Computed values

compound	space group	method	remark	mixing enthalpy with respect to I-42d NaGaS2 and I-42d LiGaS2 [meV/atom]
NaLi3Ga4S8	P-4	LDA	doubtful: it includes the strain energy of another functional's geometry	14.18